## Rh2P(110) (Fm-3m) on top of LaAsTe(100) (Pnma)
r²SCAN+rVV10 results
shortest distance across the interface: 2.38 angstrom
interface dipole: 2.50 eV